First-principles data

crystal & symmetry & case & functional & remark & result \\
\hline
BaZnPF & P4/nmm & P on the F site (P_F) & r2SCAN with HSE06 band edges & further charges may be stable & trap level Et − Ev (-1/0) 0.96 eV; trap depth Ec − Et (-1/0) 0.27 eV \\
α-MnSO4(011) surface & - & outermost layer 2 O, subsurface 2 O and S & r2SCAN+U & - & displacement of surface oxygen atoms away from the middle of the slab -0.08 Å \\
In2AlF5 & I4mm & - & r2SCAN+rVV10 & - & calculated minimum vertical gap between the valence and conduction bands 3.17 eV \\
Sr0.933Ag0.067O & Fm-3m & randomly mixed alloy & r²SCAN & - & mean magnitude of ms(Ag) inside atomic spheres 0.31 Bohr magnetons \\